{"compound": "Cu1 Ga2 Ti6", "space_group": "P-62m, #189", "method": "PET-MAD-S 1.6 (machine-learned potential)", "mean atomic volume [Å³/atom]": 16.1}
{"compound": "NbPt3", "space_group": "P21/m", "system": "Mn substituting for Pt (site 3 of 4), 1 in 24", "method": "HSE", "density of states within about 0.4 eV of the Fermi energy [states/eV per atom]": 0.357, "spin polarization P close to the Fermi level [%]": -9.21, "net spin magnetic moment per cell [μB]": 4.129, "largest single-site spin moment (m_max) [μB]": 4.245}
{"compound": "Ge2 Hf1 Ni1(100)", "space_group": "P4/nmm, #129", "system": "9.5 Å film", "method": "GGA-PBEsol", "calculated bandgap [eV]": 0.00}
{"compound": "Ni1 Zn6", "space_group": "Cmcm, #63", "system": "neutral zinc vacancy (V_Zn) (next to 2 Ni and 9 Zn), 28-atom cell", "method": "HSE", "density of states within about 0.4 eV of the Fermi energy [states/eV per atom]": 0.242}
{"compound": "Cu1 Pt7", "space_group": "Fm-3m, #225", "system": "gold substituting for platinum (Au_Pt) (next to 12 Pt), 1 in 28", "method": "PET-OMat-S (machine-learned potential)", "substitution energy E_sub [eV]": 0.52}
{"compound": "gamma′-TiCo3", "system": "germanium substituting for cobalt (Ge_Co), 1 in 24", "method": "r²SCAN", "remark": "doubtful: the cells may differ in a second way, such as a distortion that only some of them made, so their differences needn't come from the stated change", "substitution energy E_sub [eV]": -0.49}
{"compound": "Bi1 Ni1 Te1(110)", "space_group": "Pmn21, #31", "system": "12.7 Å film", "method": "HSEsol", "density of states within about 0.2 eV of the Fermi energy [states/eV per atom]": 0.462}
{"compound": "Al5 Pd1 Y3", "space_group": "P31m, #157", "system": "neutral antisite yttrium on the aluminum sublattice (Y_Al) (9-fold site), 27-atom cell, from the pure elements", "method": "DFT-LDA", "remark": "doubtful: it includes the strain energy of another functional's geometry", "formation energy E_f [eV]": 2.57}
{"compound": "B6 Ca1 Cr2", "space_group": "Immm, #71", "method": "r2SCAN+rVV10", "E_f [eV/atom]": -0.44}
{"compound": "Mn2 Pt9 Sn1", "space_group": "P4/mmm, #123", "system": "neutral antisite tin on the manganese sublattice (Sn_Mn), 24-atom cell", "method": "r²SCAN", "mean outward displacement of first-shell atoms from the defect site [Å]": 0.029, "largest displacement magnitude among host-lattice atoms [Å]": 0.048}
{"compound": "Mg2 N3 Ta1", "system": "(100) thin film, about 10 Å thick ({11-20} on the underlying hexagonal axes), with Ca for the outermost Mg", "method": "HISS", "calculated bandgap [eV]": 2.92}
{"compound": "C3 Ta1 Ti2", "space_group": "P-3m1, #164", "system": "nitrogen substituting for carbon (N_C) (next to 3 Ta and 3 Ti), 1 in 12", "method": "r²SCAN", "substitution energy E_sub [eV]": -1.39}
{"compound": "Ca5Au4Ge", "space_group": "P4/mmm", "system": "(110) surface, 10.0 Å film", "method": "r2SCAN+SOC", "electron work function [eV]": 2.96}
{"compound": "Ga1 Mn8 Zr3", "space_group": "P3m1, #156", "system": "neutral zirconium vacancy (V_Zr) (next to 12 Mn and 4 Zr), 36-atom cell, from the pure elements", "method": "HSE", "remark": "doubtful: it includes the strain energy of another functional's geometry", "formation energy E_f [eV]": -2.96}
{"compound": "orthorhombic copper zinc germanium sulfide", "system": "titanium substituting for copper (Ti_Cu), 1 in 8", "method": "HSE", "remark": "doubtful: the cells may differ in a second way, such as a distortion that only some of them made, so their differences needn't come from the stated change", "net spin magnetic moment per cell [μB]": 1, "largest single-site spin moment (m_max) [μB]": 0.777}
{"compound": "hexagonal vanadium diboride", "system": "hafnium substituting for vanadium (Hf_V), 1 in 8", "method": "HSE", "density of states within about 0.4 eV of the Fermi energy [states/eV per atom]": 0.290}
{"compound": "F6 Mg1 Mn1 Rb2", "space_group": "Fm-3m, #225", "system": "gold substituting for magnesium (Au_Mg), 1 in 4", "method": "mBEEF", "remark": "doubtful: it includes the strain energy of another functional's geometry", "substitution energy E_sub [eV]": 8.66}
{"compound": "In4Se3S", "space_group": "P3m1", "method": "rev-vdW-DF2", "a [Å]": 4.017, "cell parameter along the c axis [Å]": 16.61}
{"compound": "Au1 Na1 Se2", "space_group": "P21/c, #14", "system": "neutral interstitial helium (He_i), 32-atom cell, from the pure elements", "method": "HSE", "remark": "doubtful: it includes the strain energy of another functional's geometry", "formation energy E_f [eV]": 0.76}
{"compound": "Au4Cu", "space_group": "I4/mmm", "system": "(110) surface, 8.1 Å film", "method": "GGA-PBEsol", "electron work function [eV]": 5.11}
{"compound": "Cu1 Rb1 S3 U1", "space_group": "Cmcm, #63", "method": "r²SCAN", "density of states within about 0.4 eV of the Fermi energy [states/eV per atom]": 0.325, "spin polarization P close to the Fermi level [%]": 99.99, "largest single-site spin moment (m_max) [μB]": 1.936}
{"compound": "Pd2 Sn1(10-10)", "space_group": "P-62m, #189", "system": "12.8 Å film", "method": "GGA-PBEsol", "electron work function [eV]": 4.73}
{"compound": "Ag3 Br2 Cl2", "space_group": "P-1, #2", "system": "sulfur substituting for bromine (S_Br), 1 in 10", "method": "GGA-PBEsol", "substitution energy E_sub [eV]": 1.32}
{"compound": "Ga1 Pd1 Rh1 Zn1", "system": "(110) thin film, about 8 Å thick, with Sn for the outermost Ga", "method": "HSE", "density of states within about 0.2 eV of the Fermi energy [states/eV per atom]": 0.219}